PET-OMat-S (machine-learned potential) predicts that a (010)-oriented Zr₆IrCu₅ surface [No. 65] (t_film = 20.4 Å) (remark: doubtful: the cells may differ in a second way, such as a distortion that only some of them made, so their differences needn't come from the stated change) has a surface energy of 1.46 J m⁻².
DFT (PBEsol) gives a (101̄0)-oriented surface of TlCoCl₃ (thallium cobalt trichloride) [No. 194] (t_film = 17.6 Å) a surface energy of 0.07 J m⁻².
mBEEF predicts that a (010)-oriented BaCaZnAs₂ surface [No. 36] (t_film = 8.5 Å) (remark: doubtful: it includes the strain energy of another functional's geometry) has a surface energy of 0.64 J m⁻².
hybrid DFT (HSE06) gives a (112̄0)-oriented Nb₄V₂Mo₃ surface [No. 164] (t_film = 4.5 Å) (remark: doubtful: it includes the strain energy of another functional's geometry) a surface energy of 2.73 J m⁻².
PET-OMat-S (machine-learned potential) gives a (101̄0)-oriented YSc₃Ni₄ surface [No. 166] (t_film = 6.4 Å) a surface energy of 1.35 J m⁻².
optB88-vdW predicts that a (110)-oriented Cs₂AgIrCl₆ surface [No. 225] (t_film = 10.7 Å) (remark: doubtful: it includes the strain energy of another functional's geometry) has a surface energy of 0.42 J m⁻².
rSCAN gives the (110) surface of FeGaAl [I4mm] (10.7 Å film) (remark: doubtful: it includes the strain energy of another functional's geometry) a surface energy of 1.24 J m⁻².
MACE-MPA-0 (machine-learned potential) gives the (001) surface of TiRh [Cmcm] (8.5 Å film) a surface energy of 1.87 J m⁻².
DFT (r2SCAN) gives a (101̄0)-oriented HfPdNiAl surface [No. 186] (t_film = 10.8 Å) a surface energy of 2.42 J m⁻².
DFT (PBEsol) gives a (101̄1)-oriented Ir₂CuAl₄ surface [No. 166] (t_film = 10.8 Å) a surface energy of 2.16 J m⁻².
DFT (r2SCAN) gives a (110)-oriented RuPtZnAl surface [No. 216] (t_film = 4.2 Å) a surface energy of 2.09 J m⁻².
HISS gives a (100)-oriented Mg₂Zn₃S₅ surface [No. 119] (t_film = 5.8 Å) (remark: doubtful: it includes the strain energy of another functional's geometry) a surface energy of 0.61 J m⁻².
DFT (PBEsol) gives a (110)-oriented SrMoF₆ surface [No. 87] (t_film = 13.0 Å) a surface energy of 0.23 J m⁻².
r²SCAN+SOC gives the (10-10) surface of Hf2NbC3 [P-3m1] (5.6 Å film) (remark: doubtful: it includes the strain energy of another functional's geometry) a surface energy of 3.61 J m⁻².
PBEsol+D3(BJ) predicts that the (110) surface of CaMgAuIn [C2/m] (12.4 Å film) (remark: doubtful: it includes the strain energy of another functional's geometry) has a surface energy of 1.34 J m⁻².
hybrid DFT (HSE06) predicts that a (101)-oriented Rh₃Si surface [No. 140] (t_film = 6.5 Å) (remark: doubtful: it includes the strain energy of another functional's geometry) has a surface energy of 2.09 J m⁻².
PBEsol+SOC predicts that a (110)-oriented RhCoZnAl surface [No. 216] (t_film = 4.1 Å) (remark: doubtful: it includes the strain energy of another functional's geometry) has a surface energy of 2.17 J m⁻².
vdW-DF3-opt2 predicts that the (11-20) surface of Rb2LiCoCl6 [P-3m1] (10.3 Å film) (remark: doubtful: it includes the strain energy of another functional's geometry) has a surface energy of 0.28 J m⁻².
DFT (PBEsol) predicts that the (110) surface of Sr3Au2Sn [P4/mmm] (8.0 Å film) has a surface energy of 0.59 J m⁻².
DFT (LDA) predicts that a (001)-oriented MgAgF₄ surface [No. 14] (t_film = 10.8 Å) has a surface energy of 0.88 J m⁻².
hybrid DFT (HSE06) gives a (0001)-oriented surface of Co₂Se₃ (cobalt(III) selenide) [No. 167] (t_film = 7.7 Å) (remark: doubtful: it includes the strain energy of another functional's geometry) a surface energy of 0.23 J m⁻².
DFT (r2SCAN) predicts that a (110)-oriented surface of K₂NiF₆ (potassium hexafluoronickelate(IV)) [No. 225] (t_film = 8.6 Å) has a surface energy of 0.25 J m⁻².
PET-OMat-S (machine-learned potential) gives a (010)-oriented MnFe₃Co₂ surface [No. 65] (t_film = 17.9 Å) a surface energy of 2.39 J m⁻².
MS0 gives a (001)-oriented YIr₄Ga₆ surface [No. 121] (t_film = 9.2 Å) (remark: doubtful: it includes the strain energy of another functional's geometry) a surface energy of 1.80 J m⁻².